DFT results

* B1 C3 Ta3 V1 (Cmcm): DFT (PBEsol) smallest unscreened plasma frequency for any polarisation direction 2.17 eV, largest plasma energy ħω_p along any direction 5.65 eV, rms Fermi velocity 5.05 10⁵ m/s, ρ$_{0λ}$ 12.5 10⁻¹⁶ Ω m², ρ × λ (best axis) 9.0 10⁻¹⁶ Ω m², highest ρλ among the transport axes 55.6 10⁻¹⁶ Ω m²
* Ag2 As1 Cs1 (R-3m): DFT (PBE) magnetic moment per atom 0.00 μB per atom
* Cu1 Ir1 Mg1 Sn1 (F-43m): r2SCAN+rVV10, from the optical spectrum free-carrier plasma energy 6.84 eV
* B1 C2 La2 (I4/mmm): DFT (PBE) heat of formation -0.29 eV per atom
* NaTa(BO3)2 (P-31c): r2SCAN meta-GGA ρ$_{calc}$ 4.81 g/cc, energy above the convex hull of competing phases 28 meV atom⁻¹, atomization energy per atom 6.57 eV per atom
* defect chalcopyrite ZnIn$_2$Te$_4$: at 0 K, r2SCAN+rVV10 largest linear electro-optic coefficient at constant strain 6.22 pm/V, maximum clamped electro-optic figure of merit n³r 161.2 pm/V, maximum clamped electro-optic figure of merit n³r/ε (ε along the field) 13.78 pm/V
* As1 Ni1 Zn1 (F-43m): DFT (PBEsol) phonon-limited electrical resistivity at room temperature in the lowest-resistivity direction 13.19 micro-ohm cm, ρ$_{max}$/ρ$_{min}$ over crystal directions 1.00, resistivity due to phonon scattering at 77 K, calculated with Ziman's formula 2.31 micro-ohm cm, relative temperature coefficient of the electron-phonon resistivity, d(ln ρ)/dT, at room temperature 0.36 % per K, τ$_{Drude}$(300 K) 9.3 fs, unscreened plasma energy ħω_p calculated with the PBEsol functional 6.33 eV
* La4 N4 Ni1 (I4/mmm): r2SCAN meta-GGA volume 17.8 Å³/atom
* Ca1 Cu1 Zn1 (Pnma): DFT (PBEsol) volume 18.9 Å³/atom
* TlAgS (Pnma): r2SCAN meta-GGA DOS effective mass of electrons m$_{de}$ 0.58 m0, smallest principal value of the conduction-band effective mass tensor 0.20 m0, electron effective mass in the heaviest direction 1.02 m0, vertical energy gap from the conduction band edge to the next band up 0.74 eV, DOS effective mass m$_d$* for holes 1.06 m0, m$_h$* along the lightest direction 0.48 m0
* Br1 Cl1 Mg1 (P3m1): HSE06 hybrid DFT calculated minimum direct band gap 5.86 eV
* tetragonal rutile VO$_2$: r2SCAN+rVV10, for the best-conducting or the mean polarisation lowest plasmon energy for the electric field along the most conductive direction or averaged over directions 1.77 eV
* O6 Rh1 Sc3 (C2/m): r2SCAN+rVV10 heat of formation -2.98 eV per atom
* Cu2 Mg1 Si2 (I4/mmm): DFT (PBEsol) volume 14.8 Å³/atom
* Ba1 Ca3 Cl6 O1 (P6$_3$mc): r2SCAN+rVV10 K$_0$ 44 GPa
* Br1 Te2 Tl2 (Amm2): r2SCAN+rVV10 ρ$_{calc}$ 6.93 g/cc, energy above the convex hull of competing phases 59 meV atom⁻¹, atomization energy per atom 2.67 eV per atom, DOS at the Fermi level 0.19 per eV per atom